elemental silicon, point defect Ni_Si, charge -1, spin 1/2, about Cs symmetry, nucleus: Ni with 4 Si at 2.23 to 2.27 Å, part of the defect and with the most spin / r2SCAN on HSE06 geometries (remark: transition-metal guests' couplings missed their lab check; not the lowest state that a search found; the ground state is unsure; much of the isotropic part may be the PAW potential's error; the orbital term is left out, and may be large) / ⁶¹Ni isotropic hyperfine coupling constant a_iso 14.5 MHz
4H-carborundum (space group P6₃mc), point defect Ni_Si, 4H polytype, charge -2, spin 1, on the hexagonal site of Si, about C3v symmetry, nucleus: Ni with 4 C at 2.01 to 2.03 Å, part of the defect and with the most spin / r2SCAN on HSE06 geometries (remark: transition-metal guests' couplings missed their lab check; much of the isotropic part may be the PAW potential's error; the orbital term is left out, and may be large) / ⁶¹Ni isotropic hyperfine coupling constant a_iso 27.2 MHz
monoclinic hafnium(IV) oxide (space group P2₁/c), point defect Ni_Hf, charge -2, spin 1, about C1 symmetry, nucleus: Ni with 4 O at 1.97 to 2.20 Å, part of the defect and with the most spin / DD-PBE0 on HSE06 geometries (remark: transition-metal guests' couplings missed their lab check; much of the isotropic part may be the PAW potential's error; the orbital term is left out, and may be large) / ⁶¹Ni isotropic hyperfine coupling constant a_iso 71.5 MHz